DFT results

Formula; Symmetry; Case; Method; Remark; Result
(001) TiCoSi surface; Pnma, no. 62; Co-terminated, with Si beneath; DFT (r2SCAN); -; m_loc of the uppermost Co sites 1.70 Bohr magnetons
sphalerite (ZnS); -; Ag atom occupying a Zn lattice site neighboring a Na atom occupying a Zn lattice site (AgZn–NaZn); DFT (r2SCAN); -; ΔE relative to the closest pair (lowest found, q = -2, d = 5.39 Å) -0.21 eV
GaAl₃O₆; P1̄, no. 2; -; r2SCAN with HSE06 band edges; -; depth of the n-type pinning level below EC 0.46 eV
Nd4PdO7; P-1; (3-10) surface, ending in O over O, Nd3Pd2O5 (out of Nd6Pd2O10), Nd, O and O, from the bulk band edges; DFT (r2SCAN); 4f levels left out; E_vac − E_CBM 3.29 eV
Sr2CaMoO6; P21/c; self-trapped hole; DFT (r2SCAN); -; "polaron self-trapping energy 0.89 eV; level energy relative to the VBM (E − E_VBM) 2.15 eV; energy cost of the lattice distortion 1.26 eV; migration barrier 0.39 eV"
Mg4TeSe2S; P-4m2; N on Se's site, in the growth that favours it most; r2SCAN+rVV10 with HSE06 band edges; further charges may be stable; "charge-state 0 formation energy (EF at the VB maximum) 1.74 eV; charge-state -1 formation energy (EF at the VB maximum) 2.60 eV"
La₂Si₂O₇; P1, no. 1; Si self-interstitial (Siᵢ), in the growth limit that most favours this defect; r2SCAN with HSE06 band edges; further charges may be stable; "charge-state +4 formation energy (EF at the VB maximum) -11.05 eV; charge-state +3 formation energy (EF at the VB maximum) -7.04 eV; charge-state +2 formation energy (EF at the VB maximum) -4.14 eV; charge-state +1 formation energy (EF at the VB maximum) 0.41 eV; charge-state 0 formation energy (EF at the VB maximum) 5.08 eV"
ZnTi3N2; P63/mmc; (10-11) surface, ending in Ti over N, Zn (out of ZnN), Ti, Ti, Ti, N (out of ZnN) and N; DFT (r2SCAN); -; work function φ 3.34 eV
Ni₀.₆₂₅Cr₀.₃₇₅O; Fm3̄m, no. 225; chemically disordered alloy; r2SCAN+U; The cell didn't keep the structure that is given, since it was strained by 10%, so its values are those of a distorted form; formation enthalpy -1.37 eV/atom
(001) Ti₈PdZn₃ surface; P4/mmm, no. 123; Zn-terminated, with Ti, Ti and Pd beneath and, on the other side, Ti-terminated, with Ti, Zn, Ti and Ti beneath; DFT (r2SCAN); -; "average surface energy 1.78 J/m²; mean tensile surface stress averaged over in-plane directions 1.8 N/m"
BaZn2Sn2; P4/nmm; Sn and Zn on each other's sites, charge: 0; DFT (r2SCAN); -; formation energy of a pair of neighbouring anti-site defects 0.66 eV
(110) Cs₂HfI₆ surface; Fm3̄m, no. 225; terminated by half a layer of I, with Cs₂HfI₂ beneath; r2SCAN+rVV10; -; surface energy 0.17 J/m²
olivine-type Mg₂SiSe₄; -; Mg on the Si site (MgSi); hybrid DFT (HSE06); -; "charge-state transition level (2+/0) referenced to the VBM 0.70 eV; charge-state transition level (2+/0) under the CBM 2.37 eV; charge-state transition level (0/2−) referenced to the VBM 0.92 eV; charge-state transition level (0/2−) under the CBM 2.15 eV"
(001) PdAu₄ surface; C2/m, no. 12; Au-terminated, with Au and Pd beneath; DFT (r2SCAN); -; surface energy 1.26 J/m²
Ba2AgSi3; Fddd; (001) surface, ending in half a plane of Ba over AgSi3; DFT (r2SCAN); -; average surface stress (fxx + fyy)/2 (positive in tension) 0.4 N/m
Ca2Bi10O17; Cm; -; r2SCAN+rVV10; -; "exfoliation energy without layer relaxation 31.1 meV/Å^2; bulk layer spacing d 9.27 angstrom; shortest interatomic distance between layers 3.04 angstrom"